Task: estimate the r2SCAN+rVV10 result for glassy silicon-nitrogen-hydrogen (69 at.% Si, 16 at.% N and 15 at.% H, density 2.211 g/cm³) (remark: a learned potential made the glass; this method failed its lab check; its conductivities tend to be low).
Answer: Allen-Feldman thermal conductivity at 300 K 0.640 W/(m K) and thermal diffusivity at 300 K 0.373 mm²/s

Q: What does r2SCAN+rVV10 give for glassy Se0.58Si0.25Sb0.1As0.07 (remark: a learned potential made the glass; this method failed its lab check; its conductivities tend to be low)?
A: The Allen-Feldman thermal conductivity at 300 K is 0.143 W/(m K) and the thermal diffusivity at 300 K is 0.116 mm²/s.